DFT results

crystal, system, theory, remark, result
"TiC contact, (111) face, on the (000-1) face of 4H-SiC, with antimony on silicon sites at the interface", 3.05×10¹⁴ cm⁻², DFT (r2SCAN), a nearly equal site gives another shift; the Fermi level reaches a band edge; an idealized interface; this method failed its lab check on Si and Ge, shift of the electron barrier (doped less clean) -0.72 eV
film of P6₃mc Ru₇B₃(11-20) on P-1 Te₃SeO₈(001), -, r2SCAN+rVV10 with HSE06 band edges, this method failed a lab check: a barrier's change between two metals on one substrate, electron barrier 1.58 eV; hole barrier 2.33 eV
"Fd-3m Ge(110)/P-4m2 AlGaAs₂(112) [zincblende (110)] interface, lattice match 2", -, hybrid DFT (HSE06), not checked against measurements, valence offset (film less substrate) 0.87 eV; conduction offset (film less substrate) -0.18 eV
Fm-3m PbS(100)/P2₁2₁2₁ Rb₂S₅(001) interface, -, r2SCAN+rVV10 with HSE06 band edges, -, valence offset (film less substrate) 1.12 eV
Fm-3m LiH(100) on Fm-3m BaF2(110), -, r2SCAN+rVV10 with HSE06 band edges, -, valence offset (film less substrate) 4.21 eV; conduction offset (film less substrate) -0.67 eV
R-3m GaGeTe(0001) on P63/mmc MoTe2(0001), -, r2SCAN+rVV10, -, work of separation 0.24 J/m²; shortest distance across 3.94 Å; interface dipole -0.04 eV
"β-Ga₂O₃/β-Al₀.₅In₀.₂₅Ga₁.₂₅O₃ heterojunction, (001) orientation, at the in-plane lattice constant of β-Ga₂O₃", -, a dielectric-dependent hybrid + SOC, this method failed a lab check: barrier for holes, hole barrier from the first layer into the second -0.067 eV
Pm-3m Cu3Au(100) on I4/mmm CaO2(001), -, r2SCAN+rVV10, -, shortest distance across 1.83 Å; interface dipole 0.10 eV